[DFT (r2SCAN)] Cr4MnGa (space group C2/m): electronic density of states at the Fermi level N(E_F) = 0.74 per eV per atom